DFT results

According to PBE, Ge1 In1 Zn1 (space group F-43m) (remark: doubtful: the cell is unstable against strain in DFT) has an elastic constant C11 of 44.75 GPa, an elastic constant C12 of 47.38 GPa and an elastic constant C44 of -21.75 GPa.

At the LDA level, K1 Na1 Se1 (space group P4/nmm) (fixed NaAgSe cell) shows an elastic constant C11 of 85.46 GPa, an elastic constant C12 of 67.44 GPa, an elastic constant C13 of 69.08 GPa, an elastic constant C33 of 86.65 GPa and an elastic constant C44 of -0.89 GPa.

According to SevenNet-0 (machine-learned potential), CuInF4 (space group R-3m) has an elastic constant C11 of 127.2 GPa, an elastic constant C12 of 85.63 GPa, an elastic constant C13 of 71.37 GPa, an elastic constant C33 of 103.9 GPa and an elastic constant C44 of -20.34 GPa.

According to MACE-MPA-0 (machine-learned potential), O3 Ti1 Y1 (space group R-3c) has an elastic constant C11 of 226.6 GPa, an elastic constant C12 of 280.2 GPa, an elastic constant C13 of 130.1 GPa, an elastic constant C33 of 196.9 GPa and an elastic constant C44 of 71.03 GPa.

According to MACE-MPA-0 (machine-learned potential), Ag1 Cu1 Pd1 Sn1 (space group F-43m) has an elastic constant C11 of 92.44 GPa, an elastic constant C12 of 105.3 GPa and an elastic constant C44 of 44.56 GPa.

According to PET-MAD-S 1.6+D3(BJ) (machine-learned potential), Ge1 N2 Si1 (space group R3m) (remark: doubtful: the cell is unstable against strain in DFT) has an elastic constant C11 of 346.4 GPa, an elastic constant C12 of 102.9 GPa, an elastic constant C13 of -4.13 GPa, an elastic constant C33 of 22.68 GPa and an elastic constant C44 of -3.64 GPa.

At the SevenNet-l3i5 (machine-learned potential) level, KTl2AsO4 (space group I-42m) (remark: doubtful: the cell is unstable against strain in DFT) shows an elastic constant C11 of 61.87 GPa, an elastic constant C12 of 32.40 GPa, an elastic constant C13 of 19.13 GPa, an elastic constant C33 of 45.72 GPa and an elastic constant C44 of 0.14 GPa.

According to SevenNet-l3i5 (machine-learned potential), MoCoSi4 (space group P4/mmm) has an elastic constant C11 of 169.3 GPa, an elastic constant C12 of 169.9 GPa, an elastic constant C13 of 165.0 GPa, an elastic constant C33 of 333.1 GPa and an elastic constant C44 of 99.67 GPa.

According to PET-OMat-S (machine-learned potential), B1 Cu1 S2 (space group R3m) has an elastic constant C11 of 82.81 GPa, an elastic constant C12 of 101.9 GPa, an elastic constant C13 of 69.85 GPa, an elastic constant C33 of 231.7 GPa and an elastic constant C44 of 36.36 GPa.

According to PBE, Ge1 Ta1 (space group F-43m) (remark: doubtful: the cell is unstable against strain in DFT) has an elastic constant C11 of 101.3 GPa, an elastic constant C12 of 89.34 GPa and an elastic constant C44 of -17.07 GPa.

At the SevenNet-l3i5+D3(BJ) (machine-learned potential) level, Hg1 I6 Pb2 (space group P3m1) shows an elastic constant C11 of 18.62 GPa, an elastic constant C12 of 16.84 GPa, an elastic constant C13 of 7.64 GPa, an elastic constant C33 of 17.97 GPa and an elastic constant C44 of 3.66 GPa.

At the PBEsol level, Te2 Tl1 Y1 (space group I4/mcm) (remark: doubtful: the cell is unstable against strain in DFT) shows an elastic constant C11 of 33.86 GPa, an elastic constant C12 of 7.12 GPa, an elastic constant C13 of 13.80 GPa, an elastic constant C33 of 71.19 GPa and an elastic constant C44 of -40.55 GPa.

At the PET-OMat-S (machine-learned potential) level, W2AlN (space group P63/mmc) (on the lattice of Ti2AlN) shows an elastic constant C11 of 116.7 GPa, an elastic constant C12 of 155.3 GPa, an elastic constant C13 of 258.8 GPa, an elastic constant C33 of 296.5 GPa and an elastic constant C44 of 122.2 GPa.

According to MACE-MPA-0 (machine-learned potential), Al1 Mo1 (space group R-3m) has an elastic constant C11 of 213.4 GPa, an elastic constant C12 of 214.9 GPa, an elastic constant C13 of 76.98 GPa, an elastic constant C33 of 313.8 GPa and an elastic constant C44 of 37.83 GPa.

At the PET-OMAD-S (machine-learned potential) level, Nb1 W3 (space group Pm-3m) (remark: doubtful: the cell is unstable against strain in DFT) shows an elastic constant C11 of 58.30 GPa, an elastic constant C12 of 345.4 GPa and an elastic constant C44 of -71.78 GPa.

At the r²SCAN level, Ru (space group Im-3m) (remark: doubtful: the cell is unstable against strain in DFT) shows an elastic constant C11 of 60.85 GPa, an elastic constant C12 of 431.4 GPa and an elastic constant C44 of 186.2 GPa.